DFT results

Formula  Case  Theory  Result
gaseous SiOCl2⁺  doublet, cation of: dichlorooxosilicon  ωB97X-D3(BJ)  zero-point energy 0.185 eV
gaseous CF3CHF⁻  singlet, anion of: 1,2,2,2-tetrafluoroethyl radical  ωB97X-D3(BJ)  zero-point energy 0.817 eV; lowest harmonic frequency 124 1/cm; highest harmonic frequency ω_max 3030 1/cm
gaseous CH3CCl3  name: 1,1,1-trichloroethane  ωB97X-D3(BJ)  zero-point energy 1.310 eV; lowest harmonic frequency 246 1/cm; highest harmonic frequency ω_max 3181 1/cm
gaseous WCl6  name: tungsten hexachloride  ωB97X-D3(BJ)  zero-point energy 0.226 eV; lowest harmonic frequency 79 1/cm; highest harmonic frequency ω_max 438 1/cm